Computed values

rev-vdW-DF2 run on EtOH adsorbed on bare Ni(111), coverage 1.20 per nm², intact finished: shortest bond from adsorbate O to surface Ni = 2.11 Å